Simulation summary

compound; system; functional; remark; result
amorphous InZnO_x (In/Zn = 5/1); "In atom (bonded to 5 O; 3.70 Å from the defect) at an O vacancy (charge +2; the missing O was bonded to 3 In; nearest metals In at 1.9 Å, In at 2.0 Å, In at 2.2 Å, In at 3.7 Å and In at 3.9 Å)"; DFT (r2SCAN); "such values missed their lab check, which had only other elements; a learned potential made the glass"; "nuclear quadrupole interaction constant C_Q(¹¹⁵In) -162 MHz; quadrupole asymmetry parameter η 0.22"
amorphous In-Ga-Zn oxide (In:Ga:Zn = 10:1:1); "In atom (bonded to 5 O; 2.92 Å from the defect) at interstitial H (charge -1; as H on metal; nearest metals In at 1.8 Å, In at 2.6 Å, In at 2.9 Å, In at 3.0 Å and In at 3.1 Å)"; LAK on r²SCAN geometries; "such values missed their lab check, which had only other elements; a learned potential made the glass; the structure isn't a minimum in HSE06; usually not the lowest form at this charge; the sign means little, as η is near 1"; nuclear quadrupole interaction constant C_Q(¹¹⁵In) 232 MHz
In-Ga-Zn oxide (amorphous, 2:1:3 metal atomic ratio); "In atom (bonded to 6 O; 2.63 Å from the defect) at interstitial H (charge +1; as a hydroxyl; nearest metals In at 2.5 Å, Zn at 2.6 Å, In at 2.6 Å, Zn at 2.7 Å and Zn at 2.8 Å)"; DFT (r2SCAN); "such values missed their lab check, which had only other elements; a learned potential made the glass; the sign means little, as η is near 1"; "nuclear quadrupole interaction constant C_Q(¹¹⁵In) 50 MHz; quadrupole asymmetry parameter η 0.96"
amorphous InZnO_x (In/Zn = 2/1); "In atom (bonded to 6 O; to 5 O without the defect; 2.95 Å from the defect) at an O vacancy (charge +2; the missing O was bonded to 3 In; nearest metals In at 1.9 Å, In at 2.2 Å, In at 2.5 Å, In at 3.0 Å and In at 3.2 Å)"; HSE06 on r²SCAN geometries; "such values missed their lab check, which had only other elements; a learned potential made the glass"; nuclear quadrupole interaction constant C_Q(¹¹⁵In) 152 MHz
non-crystalline In₂O₃; "In atom (bonded to 5 O and 1 H; to 6 O without the defect; 2.04 Å from the defect) at an O vacancy holding two H (charge 0; as two H on metals; the missing O was bonded to 4 In; nearest metals In at 2.1 Å, In at 2.2 Å, In at 2.4 Å, In at 2.9 Å and In at 3.9 Å)"; LAK on r²SCAN geometries; "such values missed their lab check, which had only other elements; a learned potential made the glass"; nuclear quadrupole interaction constant C_Q(¹¹⁵In) -213 MHz
amorphous InGaO_x (In/Ga = 1/5); "In atom (with a share of the trapped electrons; neighbours O at 2.12, 2.17, 2.29 and 2.48 Å; nearest metal Ga at 2.58 Å; 2.09 Å from the defect) at an O vacancy holding one H (charge -1; as H on metal; the missing O was bonded to 1 In and 2 Ga; nearest metals Ga at 1.8 Å, In at 2.1 Å, Ga at 2.1 Å, Ga at 3.4 Å and Ga at 3.6 Å)"; HSE06 on r²SCAN geometries; "such values missed their lab check, which had only other elements; a learned potential made the glass; metals trap two of the electrons, and in HSE06 such forms are almost never as stable as charge +1; the sign means little, as η is near 1"; "nuclear quadrupole interaction constant C_Q(¹¹⁵In) -320 MHz; quadrupole asymmetry parameter η 0.92"
amorphous InGaO_x (In/Ga = 2/1); "In atom (bonded to 6 O; 3.78 Å from the defect) at an O vacancy (charge 0; the missing O was bonded to 1 In and 2 Ga; nearest metals Ga at 1.7 Å, Ga at 2.0 Å, In at 2.4 Å, In at 2.9 Å and Ga at 3.7 Å)"; HSE06 on r²SCAN geometries; "such values missed their lab check, which had only other elements; a learned potential made the glass; it may ionize in a larger cell"; nuclear quadrupole interaction constant C_Q(¹¹⁵In) 232 MHz
In-Ga-Zn oxide (amorphous, 2:3:1 metal atomic ratio); "In atom (neighbours O at 2.08, 2.12, 2.25 and 2.27 Å; H at 1.75 Å; nearest metal Ga at 3.28 Å; 1.75 Å from the defect) at an O vacancy with one H 2.9 Å away (charge -1; as H on metal; the missing O was bonded to 1 In and 2 Ga; the metals nearest to the vacant site are Ga at 1.4 Å, Ga at 1.6 Å, In at 2.2 Å, Ga at 2.8 Å and Ga at 3.5 Å)"; HSE06 on r²SCAN geometries; "such values missed their lab check, which had only other elements; a learned potential made the glass; metals trap two of the electrons, and in HSE06 such forms are almost never as stable as charge +1"; "nuclear quadrupole interaction constant C_Q(¹¹⁵In) -381 MHz; quadrupole asymmetry parameter η 0.08"